Crystal & Symmetry & Method & D_calc [g/cm³] & Nearest-neighbor distance averaged over all atoms [Å] & Cell parameter a [Å] & c-axis lattice parameter [Å] & Average nearest-neighbor distance at the 6-coordinate Y site [Å] \\
\hline
Y2Ga3AlN6 & No. 156 & PBEsol & 6.351 & 2.181 & 3.157 & 15.09 & 2.320 \\